Calculated properties

Q: What does PBEsol give for Si: silicon with 2 Si removed, in charge state +1, structure 3a47be?
A: The relative energy (starting structure = 0) is -1.27 eV.